Simulation summary

Calculations on Rh2Pd3 [R-3m] (+1.6% uniaxial strain along [1-100], other dimensions held) with WC yield a D(E) averaged from about 0.2 eV below to about 0.2 eV above EF of 1.718 states/eV per atom. Calculations on Cu3 Mo1 [Pm-3n] with r²SCAN yield a D(E) averaged from about 0.2 eV below to about 0.2 eV above EF of 0.282 states/eV per atom, a spin polarization near the Fermi level of 60.36 %, a maximum atom-resolved spin moment of 2.256 μ_B and a structural energy difference relative to the Pmmn form of 154.4 meV per atom. Calculations on Y2CuGe6 [Amm2] with SCAN yield a D(E) averaged from about 0.2 eV below to about 0.2 eV above EF of 0.229 states/eV per atom. Calculations on Ag2 Tl3 Zn3 [R32] with GGA-PBEsol yield a D(E) averaged from about 0.2 eV below to about 0.2 eV above EF of 0.346 states/eV per atom. Calculations on Ba2CoF6 [I4/mmm] with r²SCAN yield a D(E) averaged from about 0.2 eV below to about 0.2 eV above EF of 0.487 states/eV per atom, a spin polarization near the Fermi level of -100 % and a maximum atom-resolved spin moment of 2.740 μ_B. Calculations on HfZrS3 [C2/m] with MS1 yield a D(E) averaged from about 0.2 eV below to about 0.2 eV above EF of 0.438 states/eV per atom. Calculations on rock-salt InSe [Fm-3m] (at 1.5 GPa) with rSCAN yield a D(E) averaged from about 0.2 eV below to about 0.2 eV above EF of 0.472 states/eV per atom and an average Fermi velocity of 8.680 10⁵ m/s. With r²SCAN, we obtain for NbO [Pm-3m] (+0.75% uniaxial strain along [111]) a D(E) averaged from about 0.2 eV below to about 0.2 eV above EF of 0.335 states/eV per atom, an E_strained − E_unstrained of 0.621 meV per atom and an axial stress under uniaxial loading (tensile positive) of 2.320 GPa. Calculations on RePd6Au2 [C2/m] (+0.5% biaxial strain in the (010) plane) with AM05 yield a D(E) averaged from about 0.2 eV below to about 0.2 eV above EF of 1.139 states/eV per atom. Calculations on Al3 Hf3 Pd1 Rh2 [P-62m] (-3% equibiaxial strain in (0001)) with r²SCAN yield a D(E) averaged from about 0.2 eV below to about 0.2 eV above EF of 0.466 states/eV per atom and an average in-plane stress (tensile positive) of -4.837 GPa. With r²SCAN, we obtain for B2 MnV a D(E) averaged from about 0.2 eV below to about 0.2 eV above EF of 0.264 states/eV per atom, an average Fermi velocity of 5.909 10⁵ m/s, a Hill shear modulus of 136.1 GPa, a modulus of elasticity (Hill average) of 347.7 GPa, an elastic constant C11 of 536.3 GPa and an elastic constant C12 of 122.8 GPa. With GGA-PBEsol, we obtain for Au3 Cu1 Sc4 [P4/mmm] (+0.75% equibiaxial strain in (001)) a D(E) averaged from about 0.2 eV below to about 0.2 eV above EF of 0.762 states/eV per atom and an average in-plane stress (tensile positive) of 1.116 GPa. With r²SCAN, we obtain for Co2 Ti1 Zr1 [Fm-3m] (-1.6% equibiaxial strain in (111)) a D(E) averaged from about 0.2 eV below to about 0.2 eV above EF of 0.595 states/eV per atom, an average Fermi velocity of 3.462 10⁵ m/s, a spin polarization near the Fermi level of 55.90 %, a maximum atom-resolved spin moment of 1.411 μ_B, an E_strained − E_unstrained of 6.008 meV per atom and an average in-plane stress (tensile positive) of -3.798 GPa. Calculations on Co3Si [P63/mmc] (+3% uniaxial strain along [1-100]) with GGA-PBEsol yield a D(E) averaged from about 0.2 eV below to about 0.2 eV above EF of 1.194 states/eV per atom, an E_strained − E_unstrained of 10.21 meV per atom and an axial stress under uniaxial loading (tensile positive) of 10.37 GPa. Calculations on Ga1 Pt1 Ti4 [I422] (under biaxial strain of +2.4% in the (110) plane, other dimensions fixed) with r²SCAN yield a D(E) averaged from about 0.2 eV below to about 0.2 eV above EF of 1.347 states/eV per atom, an E_strained − E_unstrained of 15.90 meV per atom and an average in-plane stress (tensile positive) of 6.424 GPa. Calculations on C1 Ca1 Ru1 [P4/nmm] (at 4.5 gigapascals) with r²SCAN+SOC yield a D(E) averaged from about 0.2 eV below to about 0.2 eV above EF of 0.482 states/eV per atom. With GFN1-xTB (tight binding), we obtain for 1T-NbS2 (uniaxial [1-100] strain of -1.2%) a D(E) averaged from about 0.2 eV below to about 0.2 eV above EF of 1.083 states/eV per atom, an average Fermi velocity of 2.161 10⁵ m/s, an E_strained − E_unstrained of 0.555 meV per atom and an axial stress under uniaxial loading (tensile positive) of -1.160 GPa. Calculations on C1 Nb2 S2 [R-3m] with mBEEF yield a D(E) averaged from about 0.2 eV below to about 0.2 eV above EF of 0.311 states/eV per atom. Calculations on Hf1 La2 Pt4 Sc2 Zr1 [C222] ([100], [001] shear strain component = +4.5%) with HSEsol+SOC yield a D(E) averaged from about 0.2 eV below to about 0.2 eV above EF of 0.720 states/eV per atom. Calculations on Ag4 Au5 Mn1 [P2/m] with WC (remark: not the ground state) yield a D(E) averaged from about 0.2 eV below to about 0.2 eV above EF of 0.331 states/eV per atom, a spin polarization near the Fermi level of -20.51 % and a maximum atom-resolved spin moment of 4.042 μ_B. Calculations on Pd5AgP [P4/mmm] with TASK yield a D(E) averaged from about 0.2 eV below to about 0.2 eV above EF of 0.380 states/eV per atom. With optB88-vdW, we obtain for RhNi2Cu2Al5 [P4mm] a D(E) averaged from about 0.2 eV below to about 0.2 eV above EF of 0.347 states/eV per atom. With GGA-PBEsol, we obtain for C4 Ta1 Ti2 V3 [P-3m1] (at 8 gigapascals) a D(E) averaged from about 0.2 eV below to about 0.2 eV above EF of 0.538 states/eV per atom, a spin polarization near the Fermi level of 3.70 % and a maximum atom-resolved spin moment of 0.449 μ_B. Calculations on Hf2 S5 Ta1 Te1 [P3m1] (-0.8% equibiaxial strain in (0001)) with HSE06+D3(BJ) yield a D(E) averaged from about 0.2 eV below to about 0.2 eV above EF of 0.281 states/eV per atom. With GGA-PBEsol, we obtain for Cs1 I3 Ti1 [P63/mmc] (under biaxial strain of +2% in the (10-10) plane, other dimensions fixed) a D(E) averaged from about 0.2 eV below to about 0.2 eV above EF of 0.890 states/eV per atom, a spin polarization near the Fermi level of 83.80 %, a maximum atom-resolved spin moment of 1.070 μ_B, an E_strained − E_unstrained of 3.608 meV per atom and an average in-plane stress (tensile positive) of 0.656 GPa. With DFT-LDA, we obtain for Zr4N3 [R3m] (-0.8% biaxial strain in the (0001) plane) (remark: doubtful: the average over energy may be far from the value at the Fermi level itself, and can even change the other way) a D(E) averaged from about 0.2 eV below to about 0.2 eV above EF of 0.613 states/eV per atom. Calculations on Ge5 Si1 Ti2 Zr1 [C2] with rev-vdW-DF2 yield a D(E) averaged from about 0.2 eV below to about 0.2 eV above EF of 0.461 states/eV per atom. With N12, we obtain for Sc2CuGa3 [P3m1] a D(E) averaged from about 0.2 eV below to about 0.2 eV above EF of 0.342 states/eV per atom. Calculations on Zr4PbCdC2 [P-6m2] (on the lattice of Zr4GeCdC2) with r²SCAN yield a D(E) averaged from about 0.2 eV below to about 0.2 eV above EF of 0.459 states/eV per atom. With BEEF-vdW, we obtain for 1T'-TaTe2 [C2/m] (at 1.5 GPa) a D(E) averaged from about 0.2 eV below to about 0.2 eV above EF of 0.375 states/eV per atom. With r²SCAN, we obtain for Ca1 Hf2 Pt3 [P4/mmm] a D(E) averaged from about 0.2 eV below to about 0.2 eV above EF of 0.542 states/eV per atom. Calculations on Cr3Si-type V3Ge ([110], [001] shear strain component = +3.6%) with DFT-LDA yield a D(E) averaged from about 0.2 eV below to about 0.2 eV above EF of 1.521 states/eV per atom.